DFT results

AM05 predicts that orthorhombic CuHfMoTi (Imm2) has a density of states within about 0.4 eV of the Fermi level of 0.762 states/eV per atom. GGA-PBEsol predicts that InAl2P2As (I-4m2) has a bulk modulus of 75 GPa. PET-OMAD-S+D3(BJ) (machine-learned potential) gives rhombohedral H$_2$ILa (R-3m) an elastic constant C44 of 14.79 GPa and a Poisson's ratio (Hill average) of 0.281. GGA-PBEsol predicts that trigonal B$_2$GaP$_2$Sb (P3m1) has a bulk modulus of 108 GPa.